Task: estimate the WC result for MnCoTe2 in Pmma.
Answer: mean density of states in a window of roughly ±0.2 eV centred on E_F 0.862 states/eV per atom, spin polarization near E_F -0.79 % and maximum atom-resolved spin moment 2.579 μ_B

Task: estimate the PBEsol result for C2 Ge1 Si4 Sn1 in Pm, no. 6 (+3% biaxial strain parallel to (100)).
Answer: mean density of states in a window of roughly ±0.2 eV centred on E_F 0.245 states/eV per atom

Task: estimate the PBE result for WTiO₄ (tungsten titanium oxide) in I4̄m2, no. 119 (+3.6% shear deformation between [100] and [001]).
Answer: mean density of states in a window of roughly ±0.2 eV centred on E_F 0.335 states/eV per atom, strain-induced change in total energy 2.662 meV atom⁻¹ and tangential stress 2.076 GPa

Q: What does LDA give for AgCu₃Au₂Sn₂ intermetallic in Amm2, no. 38?
A: The mean density of states in a window of roughly ±0.2 eV centred on E_F is 0.273 states/eV per atom.